1. amorphous InGaZnO4 (cooled at 270 K/ps), O atom (bonded to 1 In, 2 Ga and 1 Zn; 3.51 Å from the defect) at interstitial H (charge +1; as a hydroxyl; nearest metals Zn at 2.4 Å, Zn at 2.5 Å, Zn at 2.6 Å, Ga at 2.6 Å and In at 2.6 Å): LAK on r2SCAN geometries (remark: such values missed their lab check; a learned potential made the glass) quadrupole coupling C_Q of ¹⁷O 2.03 MHz